| Formula | Case | Theory | Remark | Result |
|---|---|---|---|---|
| amorphous InGaZnO4 | interstitial Cl, mean over sites, Fermi level at the valence band's top, against Cl2 molecules | hybrid DFT (HSE06) | this method failed its lab check; a learned potential made the glass | formation energy E^f[X^q] at q = +1 -0.25 eV; formation energy E^f[X^q] at q = 0 1.70 eV; formation energy E^f[X^q] at q = -1 2.87 eV |
| amorphous Si47Y41Al12 oxynitride with 37% N | - | DFT (r2SCAN) | a learned potential made the glass | ΔE_f -2.565 eV/atom |
| a-As27Si10Ge9Se54 | - | r2SCAN+rVV10 | a learned potential made the glass | average Born effective charge of As 0.80 e; average Born effective charge of Ge 2.18 e; average Born effective charge of Se -1.20 e; average Born effective charge of Si 2.39 e |
| amorphous 83HfO2-17WO3 (mol%) | - | r2SCAN+rVV10 | a learned potential made the glass | electronic dielectric constant ε_el 4.18; static permittivity ε_s 18.5 |